Computed values

formula; system; functional; remark; C_Q (e²qQ/h) of ⁶⁷Zn [MHz]
amorphous InGaZnO4; "Zn atom (bonded to 4 O; 2.94 Å from the defect) at interstitial H (charge +1; as a hydroxyl; nearest metals Ga at 2.5 Å, Zn at 2.5 Å, Zn at 2.7 Å, Ga at 2.7 Å and Ga at 2.8 Å)"; HSE06 on r²SCAN geometries; "such values missed their lab check; a learned potential made the glass; includes a lasting rearrangement of the glass"; -20.6